We ran HSE06 on the (101) surface of LiSrSb (Pnma) (ending in Li over Sb, from the bulk band edges) and found that its ionization potential (IP) is 3.8 eV.
We ran CCSD(T) embedded in RPA+ on Br hopping between interstitial positions in elemental silicon (q=+1) (remark: The program warned of excitonic_instability at the lowest form or on the highest hop, so an electronic state may not be the lowest; At the highest saddle the closed shell isn't the lowest electronic state; If the spin changes on the way, to 2 unpaired electrons, the barrier in r2SCAN in the smaller cell could be as low as 1.60 eV; HSE06's gap at that k-point is only 0.20 eV in one structure, and the RPA is unsure at small gaps; The program warned of excitonic_instability; not checked against measurements) and found that its 3D migration barrier is 2.02 eV.